First-principles data

formula	space group	system	method	optical absorption threshold at 10 per micron [eV]	reflectance at 589 nm [%]	n at 589 nm	k (589 nm)	n at 193 nm	k (193 nm)
Sr2FeAsO6	I4/m, #87	AFM, alternating (001) planes	PBEsol	1.804	36.19	3.246	1.524	2.126	0.223